Simulation summary

* BiMg2O2(PO4) (Pnma, #62), (212) facet: DFT (r2SCAN) surface formation energy 0.92 J m-2
* (111)-oriented Al5Te4Se4 surface (F-43m, #216): DFT (r2SCAN) surface formation energy 0.16 J m-2
* (112)-oriented Y2CoAl8 surface (P4/mmm, #123), NM calculation: DFT (r2SCAN) surface formation energy 1.45 J m-2
* (110)-oriented filled skutterudite SrFe4Sb12 surface: DFT (r2SCAN) surface formation energy 0.77 J m-2
* (100)-oriented NaNdBr4 surface (P2/c, #13): r2SCAN+rVV10 surface formation energy 0.24 J m-2
* Ba2W2N5 (C2/m), (111) surface: r2SCAN+rVV10 surface formation energy 0.88 J m-2
* (100)-oriented CuAu-ordered GaSb0.5As0.5 surface (P-4m2, #115): DFT (r2SCAN) surface formation energy 0.59 J m-2
* (010)-oriented ordered Mg0.5Cd0.5Ag3 surface (Pmm2, #25): DFT (r2SCAN) surface formation energy 0.91 J m-2